Simulation summary

Sn [P42/ncm], non-spin-polarized
functional: r²SCAN+rVV10
formation energy from the elements: 0.0 eV atom⁻¹
measured: Sn (grey tin, Fd-3m): formation enthalpy = -2.09 kJ/mol (298 K, relative to white tin)

MoO [C2/m]
functional: r2SCAN
formation energy from the elements: -1.5 eV atom⁻¹

Ni2Pd3Cu intermetallic [P4mm]
functional: r2SCAN
formation energy from the elements: 0.0 eV atom⁻¹

ScMgSbO5 [P21/c]
functional: r²SCAN+rVV10
formation energy from the elements: -2.7 eV atom⁻¹

ordered Sn0.8Si0.2 [P2/m]
functional: r2SCAN
formation energy from the elements: 0.1 eV atom⁻¹

BiCd3Br3 (bismuth cadmium bromide) [Pm]
functional: r²SCAN+rVV10
formation energy from the elements: -0.6 eV atom⁻¹

Ba2CuInS4 (barium copper indium sulfide) [P21/c]
functional: r2SCAN
formation energy from the elements: -1.5 eV atom⁻¹

Mg2LaAsS5 [P63/mmc]
functional: r²SCAN+rVV10
formation energy from the elements: -1.4 eV atom⁻¹

PbFe4TeO9 [Pmc21]
functional: r²SCAN+U
formation energy from the elements: -1.5 eV atom⁻¹

W2Mo6OsC9 (tungsten molybdenum osmium carbide) [P-62m]
functional: r2SCAN
formation energy from the elements: -0.1 eV atom⁻¹

Zr3VO (zirconium vanadium oxide) [Pm-3m]
functional: r2SCAN
formation energy from the elements: -1.1 eV atom⁻¹

Zn2Sc2S5 (zinc scandium sulfide) [C2/m]
functional: r²SCAN+rVV10
formation energy from the elements: -1.6 eV atom⁻¹